Computed values

Ta$_2$NbO$_3$ in P4/mmm | r2SCAN | density 11.18 g/cm3 | E$_{compound}$ − E$_{competing}$ phases 14 meV/atom | atomization energy per atom 7.33 eV/atom | DOS(E$_F$) 0.29 per eV per atom